Within r2SCAN, monoclinic RhVO4 in C2/m is found to have a volume per atom of 10.2 Å3/atom.
Within PBE, LaSeBr in P-62m is found to have a mass per unit volume of 5.97 g/cc, a formation energy ΔEcp relative to the most competing phases of 106 meV per atom and a cohesive energy Ec of 4.67 eV per atom.
Within r2SCAN+U, orthorhombic K3FeO4 in Pnma is found to have a formation energy per atom of -1.53 eV per atom.
Within PBE, tetragonal Mn4Pt4N in P4/mmm is found to have a formation energy per atom of -0.32 eV per atom.
Within r2SCAN+U, LiMnPO4 in Cc is found to have a mass per unit volume of 2.96 g/cc. Measurements on LiMnPO4 (lithiophilite, Pnma) find a density of 3.34 g/cm³ (printed as specific gravity).
trigonal LaTiNbO6 in P312 was studied in r2SCAN, where its bulk elastic modulus equals 148 GPa.
rhombohedral CuInGaO4 in R3m was studied in r2SCAN, where its formation energy per atom equals -1.55 eV per atom.
Within HSE06, monoclinic RuOsTe4 in P21/c is found to have a computed smallest valence-to-conduction band separation at the same k-point of 0.71 eV.
Within the Hubbard-I limit (on PBEsol, with multiplets scaled as the lanthanides' are), UIr2Be2 in I4/mmm is found to have a f-ion oxidation state (Hubbard-I) of 4 and a Hubbard-I excitation energy for fⁿ → fⁿ⁺¹ + valence-band hole of 0.9 eV.
Within r2SCAN, cubic PtBe in Pm-3m is found to have a net magnetic moment μ of 0.00 μB per atom.
Within r2SCAN, monoclinic Lu4O5S in C2/c is found to have a formation energy per atom of -3.56 eV per atom.
Within PBE, tetragonal ReO2 in I4/mcm is found to have a net magnetic moment μ of 0.00 μB per atom.